formula & symmetry & method & volume [Å3/atom] \\
\hline
V3In & Pm-3n, No. 223 & MS-PBEl & 15.3 \\